SnTiO₄ (I4̄m2), 1 + 1 superlattice by PET-OMAD-S (machine-learned potential) → volume 12.7 Å³/atom
PdTi₂Mg₂ (I4/mmm) by PET-OMAD-S (machine-learned potential) → volume 17.7 Å³/atom
Ga₂InBAs₄ (R3m), -2.4% biaxial strain in the (0001) plane by HISS → volume 20.7 Å³/atom
AlGa₂InN₂As₂ (Cm) by PBEsol → volume 17.0 Å³/atom